[TASK on r2SCAN geometries] ZnSe (F-43m) with Ga on 1.56% of the Zn sites (3.4×10²⁰ cm⁻³), periodic array of neutral dopants, at the undoped r2SCAN lattice, no spin-orbit coupling (remark: not checked against measurements; its carriers are neither clearly free nor bound): mean energy of the majority-spin Ga s level in the conduction band (above the valence band edge) = 2.85 eV, bottom of the majority-spin Ga s level in the conduction band (above the valence band edge) = 2.77 eV, top of the majority-spin Ga s level in the conduction band (above the valence band edge) = 2.91 eV, filling of the majority-spin Ga s level in the conduction band = 95 %, share on Ga of the majority-spin Ga s level in the conduction band = 36 %